Computed values

HSE06 predicts that Zr on B's site in h-BN (P63/mmc) has a minimum Zr–N interatomic distance in charge state +1 of 1.94 Å, a Zr off-site displacement, q = +1 of 1.07 Å, a minimum Zr–N interatomic distance in charge state 0 of 1.99 Å, a Zr off-site displacement, q = 0 of 1.17 Å, a minimum Zr–N interatomic distance in charge state -1 of 2.04 Å and a Zr off-site displacement, q = -1 of 1.23 Å.